rock-salt scandium monoselenide, +1% biaxial strain in the (001) plane; MS1; density of states within about 0.2 eV of the Fermi level 0.612 states/eV per atom; mean Fermi velocity 6.630 10⁵ m/s; energy relative to the unstrained cell 2.010 meV/atom; mean in-plane stress, positive in tension 2.132 GPa